DFT results

Crystal  Case  Method  Remark  Result
Si-Cl cleavage reaction between the OH⁻ anion and halogen-etched silicon in aqueous media (cluster model: Si(SiH$_3$)$_3$-Cl)  etchant 1 mol dm⁻³, 1 additional explicit solvent water, direct route with no adduct  ωB97M-V/SMD//B3LYP-D4  this method missed its lab check; no saddle was found, so a constrained structure stands in for it; with so few waters the separated reactants lie too high, so the etchant seems too reactive  ΔG‡ relative to separated reactants (Si-O forming, Si-Cl breaking, H transfer, 25 °C) 28.5 kJ/mol
TaO(OH)$_2$–OTaO(OH)$_2$ + H2O (aqueous Ta–O cleavage assisted by NH$_3$, Ta$_2$O$_5$ cluster model)  3 additional explicit water molecules, 1 M etchant, hydrolysis  ωB97M-V/C-PCM//B3LYP-D4  this method missed its lab check; no saddle was found, so a constrained structure stands in for it; includes the metal's uptake of water; the metal may hold too few waters; forms with a further bridge, which can be much lower, were left out  transition-state Gibbs energy with respect to the separated reactants (Ta–O scission, 25 °C) -87.4 kJ/mol
H$_2$O$_2$/NH$_3$ oxidation of the Ge-H bond in the germanium cluster model GeH$_2$(GeH$_3$)-H, in water  +3 explicit H2O, [preassociated etchant] = 1 M, one-step oxidation  ωB97M-V/SMD//B3LYP-D4  this method missed its lab check; probably too high, as this functional overestimates saddles with a long O-O bond  ΔG$_{TS}$ relative to separated reactants, Ge-O formation, H-O formation, Ge-H scission, O-O scission and H transfer, 25 °C 160.1 kJ/mol
Si-Br cleavage reaction between the OH⁻ anion and halogen-etched silicon in aqueous media (cluster model: Si(SiH$_3$)$_3$-Br)  4 additional explicit water molecules, 1 M etchant, direct pathway without adduct formation  ωB97M-V/SMD//B3LYP-D4  this method missed its lab check; no saddle was found, so a constrained structure stands in for it  ΔG‡ relative to separated reactants (Si-O forming, Si-Br breaking, H transfer, 25 °C) 30.6 kJ/mol
the aqueous cleavage of the Si-H bond of Si(OSiH3)(SiH3)2-H (a cluster model of silicon's native oxide) by acid hydrolysis with H3O⁺  3 further explicit waters, etchant at 1 mol/L, direct path with no adduct  ωB97M-V/SMD//B3LYP-D4  this method missed its lab check; a structure keeps a stray imaginary mode; probably too high, as the hydronium must stay beside the bond  G(TS) − ΣG(isolated reactants) at 25 °C for Si–O formation and Si–H scission with transfer of 3 H 128.5 kJ/mol
the aqueous cleavage of the Al-O bond of [Al(OH)3-OSi(OH)3]⁻ (a cluster model of a silicate of Al) by water  3 further explicit waters, in pure water, hydrolysis  ωB97M-V/C-PCM//B3LYP-D4  this method missed its lab check; includes the metal's uptake of water; the metal may hold too few waters; forms with a further bridge, which can be much lower, were left out  transition-state Gibbs energy with respect to the separated reactants (Al–O scission, 25 °C) 49.7 kJ/mol
the aqueous cleavage of the Zn-O bond of Zn(OH)(H2O)2-OZn(OH)(H2O)2 (a cluster model of an oxide of In, Ga, Zn or Sn, such as IGZO or ITO) by water (helped by NH3)  3 further explicit waters, etchant at 1 mol/L, hydrolysis  ωB97M-V/SMD//B3LYP-D4  this method missed its lab check; includes the metal's uptake of water; the metal may hold too few waters; forms with a further bridge, which can be much lower, were left out  transition-state Gibbs energy with respect to the separated reactants (Zn–O scission, 25 °C) 19.2 kJ/mol